Computed values

* hexagonal La2O3, Co_La, charge state +1, total spin 5/2, approximate point group C3v: PBEsol on HSE06 geometries spin population summed over all Co atoms 3.00 electrons, spin population summed over all La atoms 0.07 electrons, spin population summed over all O atoms 1.92 electrons